Ta2NbSb [Ama2, orthorhombic] was studied in DFT-r2SCAN, where its second-order elastic constant C11 equals 376 GPa, its second-order elastic constant C12 equals 105 GPa, its second-order elastic constant C13 equals 105 GPa, its second-order elastic constant C22 equals 307 GPa, its second-order elastic constant C23 equals 165 GPa and its second-order elastic constant C33 equals 308 GPa.
Within DFT-r2SCAN, Rh4AsP [P4/mmm] is found to have a 450 nm reflectance of 50 %, a 550 nm reflectance of 49 %, a 633 nm reflectance of 49 % and a 650 nm reflectance of 49 %.
Within DFT-r2SCAN, Ag3HgBr2F6 [C2/m] is found to have a density-of-states mass of conduction electrons of 2.1 m₀, an effective conduction band density of states (300 K) of 7.6e+19 per cm³, an energy separation to the next conduction band of the same spin of 0.06 eV, a hole mass of 0.97 m₀, a mh* (DOS) of 0.91 m₀ and a valence-band effective DOS at 300 K of 2.2e+19 per cm³.
Ta3RhPt2 [P4/mmm, tetragonal] was studied in DFT-r2SCAN, where its width of the hyperbolic frequency range equals 0.00 eV and its average interband ε₂ between 800 and 2500 nm equals 31.
Within DFT-HSE06, SrLa3NiCoO8 [Pm, monoclinic] is found to have a maximum magnitude of the atomic-sphere moment μ(Co) of 1.85 Bohr magnetons and a maximum magnitude of the atomic-sphere moment μ(Ni) of 1.63 Bohr magnetons.
Within DFT-r2SCAN, Ag8ZnAl2 [C2/m, monoclinic] is found to have an interband ε2 at 3 eV of 7.8 and an interband ε2 at 5 eV of 3.6.
Within DFT-r2SCAN, Ca3Ni2 [R-3, rhombohedral] is found to have an unscreened Drude plasma energy of 2.25 eV, a minimum principal-axis bare plasma energy ħω_p,min of 1.95 eV, a lowest plasmon frequency of 9.91 eV, a −ε′/ε″ (633 nm) of 0.26, a solar absorptance at zero transmittance of 41 % and a visible transmittance T_vis at a film thickness of 10 nm of 32 %.
Within DFT-r2SCAN, Zr6ZnGa [Pm-3] is found to have a density of states at the Fermi energy of 0.38 per eV per atom.